DFT results

- MnVO4 (space group Cmcm), temperature: 300: r²SCAN+U share of the heat-carrying phonons' scattering that is by four-phonon collisions at 300 K by the Boltzmann equation in r2SCAN+U 4.7 %, free path beyond which half of the heat is carried at 300 K by the Boltzmann equation in r2SCAN+U 19.3 nm, rise in the lattice thermal conductivity in r2SCAN+U at 300 K with one isotope of each element 0.11 %
- CuCrTeO6 (space group Pnn2), temperature: 300: r²SCAN+U share of the heat-carrying phonons' scattering that is by four-phonon collisions at 300 K by the Boltzmann equation in r2SCAN+U 3.8 %, free path beyond which half of the heat is carried at 300 K by the Boltzmann equation in r2SCAN+U 57.3 nm
- Gd3CuO6 (space group P-1), temperature: 300, grain: 50: r²SCAN+U share of the heat-carrying phonons' scattering that is by four-phonon collisions at 300 K by the Boltzmann equation in r2SCAN+U 13.5 %, free path beyond which half of the heat is carried at 300 K by the Boltzmann equation in r2SCAN+U 16.6 nm, share of the lattice thermal conductivity in r2SCAN+U at 300 K that is left in grains of 50 nm 69.3 %
- LaMoO3 (space group Pnma), temperature: 300: r²SCAN+U share of the heat-carrying phonons' scattering that is by four-phonon collisions at 300 K by the Boltzmann equation in r2SCAN+U 8.6 %, free path beyond which half of the heat is carried at 300 K by the Boltzmann equation in r2SCAN+U 41.5 nm
- NiTi2O5 (space group Cmcm), temperature: 300, grain: 4: r²SCAN+U share of the heat-carrying phonons' scattering that is by four-phonon collisions at 300 K by the Boltzmann equation in r2SCAN+U 7.0 %, free path beyond which half of the heat is carried at 300 K by the Boltzmann equation in r2SCAN+U 56.9 nm
- MoO(PO4) (space group P4/n): r²SCAN+U+rVV10 share of the heat-carrying phonons' scattering that is by four-phonon collisions at 300 K by the Boltzmann equation in r2SCAN+U 6.0 %, free path beyond which half of the heat is carried at 300 K by the Boltzmann equation in r2SCAN+U 44.1 nm
- TiSnO4 (space group Cmmm): r²SCAN+U share of the heat-carrying phonons' scattering that is by four-phonon collisions at 300 K by the Boltzmann equation in r2SCAN+U 19.8 %
- ScCrBr6 (space group P-31c): r²SCAN+U+rVV10 share of the heat-carrying phonons' scattering that is by four-phonon collisions at 300 K by the Boltzmann equation in r2SCAN+U 8.6 %, free path beyond which half of the heat is carried at 300 K by the Boltzmann equation in r2SCAN+U 24.4 nm
- PaVO5 (space group C2/c): r²SCAN+U share of the heat-carrying phonons' scattering that is by four-phonon collisions at 300 K by the Boltzmann equation in r2SCAN+U 37.5 %, rise in the lattice thermal conductivity in r2SCAN+U at 300 K with one isotope of each element 0.04 %
- CaCu3Ti4O12 (space group Im-3): r²SCAN+U share of the heat-carrying phonons' scattering that is by four-phonon collisions at 300 K by the Boltzmann equation in r2SCAN+U 7.3 %
- GeV2O6 (space group P42/mnm), temperature: 300: r²SCAN+U share of the heat-carrying phonons' scattering that is by four-phonon collisions at 300 K by the Boltzmann equation in r2SCAN+U 7.0 %, free path beyond which half of the heat is carried at 300 K by the Boltzmann equation in r2SCAN+U 30.9 nm
- Y2MnFeO6 (space group P21/c), temperature: 300: r²SCAN+U share of the heat-carrying phonons' scattering that is by four-phonon collisions at 300 K by the Boltzmann equation in r2SCAN+U 5.5 %, free path beyond which half of the heat is carried at 300 K by the Boltzmann equation in r2SCAN+U 37.1 nm
- MgNi4O8 (space group R-3m), temperature: 300, grain: 1: r²SCAN+U share of the heat-carrying phonons' scattering that is by four-phonon collisions at 300 K by the Boltzmann equation in r2SCAN+U 3.0 %, free path beyond which half of the heat is carried at 300 K by the Boltzmann equation in r2SCAN+U 76.5 nm
- ScTe2 (space group Immm): r²SCAN+U+rVV10 share of the heat-carrying phonons' scattering that is by four-phonon collisions at 300 K by the Boltzmann equation in r2SCAN+U 5.5 %, free path beyond which half of the heat is carried at 300 K by the Boltzmann equation in r2SCAN+U 21.1 nm, rise in the lattice thermal conductivity in r2SCAN+U with dispersion forces at 300 K with one isotope of each element 1.2 %
- In3VO6 (space group Ia-3), temperature: 300: r²SCAN+U share of the heat-carrying phonons' scattering that is by four-phonon collisions at 300 K by the Boltzmann equation in r2SCAN+U 2.0 %, free path beyond which half of the heat is carried at 300 K by the Boltzmann equation in r2SCAN+U 6.2 nm
- BeGa2O4 (space group Pnma): r²SCAN+U share of the heat-carrying phonons' scattering that is by four-phonon collisions at 300 K by the Boltzmann equation in r2SCAN+U 5.0 %
- NiAsO3 (space group P-31m), temperature: 300: r²SCAN+U share of the heat-carrying phonons' scattering that is by four-phonon collisions at 300 K by the Boltzmann equation in r2SCAN+U 3.1 %, free path beyond which half of the heat is carried at 300 K by the Boltzmann equation in r2SCAN+U 88.5 nm
- HfVO4 (space group P2/c), temperature: 300, grain: 20: r²SCAN+U share of the heat-carrying phonons' scattering that is by four-phonon collisions at 300 K by the Boltzmann equation in r2SCAN+U 4.0 %, free path beyond which half of the heat is carried at 300 K by the Boltzmann equation in r2SCAN+U 39.3 nm